First-principles data

We ran HSE06, on the structure from r2SCAN+U on Cu5V2O10 (space group P21/c) and found that its electronic permittivity is 4.59.
When sodium iron phosphate (space group Pnma, no. 62) is calculated with HSE06, on the structure from r2SCAN+U, the electronic permittivity is 2.86.
We ran r2SCAN0 on cadmium orthosilicate (space group R-3, no. 148) and found that its electronic permittivity is 2.84, its lowest optical vibration at Γ is 33 cm⁻¹ and its highest vibration at Γ, with the longitudinal shift is 1020 cm⁻¹.
When ordered ZnZr0.9375Ti0.0625N2 (space group P3m1, no. 156) is calculated with r²SCAN, the electronic permittivity is 8.08, the lowest optical vibration at Γ is 81 cm⁻¹, the highest vibration at Γ, with the longitudinal shift is 735 cm⁻¹ and the mean frequency of the polar vibrations is 189 cm⁻¹.
We ran HSE06 on ordered Ge0.125Si0.875O2 (space group P3_121, no. 152) and found that its electronic permittivity is 2.35, its lowest optical vibration at Γ is 46 cm⁻¹ and its highest vibration at Γ, with the longitudinal shift is 1238 cm⁻¹.
We ran r2SCANh on MgGaCN3 (space group P3m1, no. 156) and found that its electronic permittivity is 3.77, its lowest optical vibration at Γ is 81 cm⁻¹ and its highest vibration at Γ, with the longitudinal shift is 2412 cm⁻¹.
We ran B3LYP on SnTi3O8 (space group C2/m, no. 12) and found that its electronic permittivity is 4.19, its lowest optical vibration at Γ is -62 cm⁻¹ and its highest vibration at Γ, with the longitudinal shift is 836 cm⁻¹.
We ran r2SCANh on CsAlO2 (space group Fd-3m) and found that its electronic permittivity is 3.01, its lowest optical vibration at Γ is 73 cm⁻¹ and its highest vibration at Γ, with the longitudinal shift is 934 cm⁻¹.
When Ta3Li3OS2F12 (space group Cmcm, no. 63) is calculated with r2SCANh, the electronic permittivity is 2.28, the lowest optical vibration at Γ is -12 cm⁻¹ and the highest vibration at Γ, with the longitudinal shift is 908 cm⁻¹.
When MnTi2O5 (space group Cmcm) is calculated with HSE06, on the structure from r2SCAN+U, the electronic permittivity is 4.81.
When Cs2Au2CdP2 (space group C2/m) is calculated with r2SCANh, the electronic permittivity is 4.74, the lowest optical vibration at Γ is 45 cm⁻¹ and the highest vibration at Γ, with the longitudinal shift is 364 cm⁻¹.
When HgSiO3 (space group I-4, no. 82) is calculated with r2SCAN0, the electronic permittivity is 2.33, the lowest optical vibration at Γ is 19 cm⁻¹ and the highest vibration at Γ, with the longitudinal shift is 1108 cm⁻¹.
When Zn2Ti3O8 (space group P-1) is calculated with PBE0, the electronic permittivity is 4.69, the lowest optical vibration at Γ is 75 cm⁻¹ and the highest vibration at Γ, with the longitudinal shift is 813 cm⁻¹.
We ran HSE06, on the structure from r2SCAN+U+rVV10 on Cu2BF7 (space group P-1, no. 2) and found that its electronic permittivity is 2.10.
When SbBO3 (space group Pc) is calculated with HSE06, the electronic permittivity is 2.94, the lowest optical vibration at Γ is 50 cm⁻¹ and the highest vibration at Γ, with the longitudinal shift is 1462 cm⁻¹.
When Ti4Zr3ScTlO16 (space group P1, no. 1) is calculated with r2SCANh, the electronic permittivity is 3.51, the lowest optical vibration at Γ is 24 cm⁻¹ and the highest vibration at Γ, with the longitudinal shift is 865 cm⁻¹.
Experimentally, HfO2 (phase not stated) has an electronic permittivity of 4 (refractive index squared). We ran PBE0 on HfO2 (space group C2/m) and found that its electronic permittivity is 3.56, its lowest optical vibration at Γ is 78 cm⁻¹ and its highest vibration at Γ, with the longitudinal shift is 974 cm⁻¹.
We ran r²SCAN on Pb7Sb2F20 (space group C2/m) and found that its electronic permittivity is 3.18.
We ran r2SCANh on potassium ditungstate (space group P2_1/c, no. 14) and found that its electronic permittivity is 3.63, its lowest optical vibration at Γ is 26 cm⁻¹ and its highest vibration at Γ, with the longitudinal shift is 947 cm⁻¹.
We ran HSE06, on the structure from r2SCAN+U on CuGdLaO4 (space group Pbcm, no. 57) and found that its electronic permittivity is 4.71.
We ran HSE06, on the structure from r2SCAN+U on TiCuNa2O4 (space group C2/c, no. 15) and found that its electronic permittivity is 3.89.
We ran r2SCANh on ordered Mg0.5Zn0.5In2GeN4 (space group Pc, no. 7) and found that its electronic permittivity is 5.82, its lowest optical vibration at Γ is 97 cm⁻¹ and its highest vibration at Γ, with the longitudinal shift is 759 cm⁻¹.
We ran r2SCANh on Ti7Ta4O24 (space group Pmmm) and found that its electronic permittivity is 5.78, its lowest optical vibration at Γ is -182 cm⁻¹ and its highest vibration at Γ, with the longitudinal shift is 954 cm⁻¹.
When CsLu(O2)2 (space group I41/a) is calculated with r2SCANh, the electronic permittivity is 2.71, the lowest optical vibration at Γ is -12 cm⁻¹ and the highest vibration at Γ, with the longitudinal shift is 869 cm⁻¹.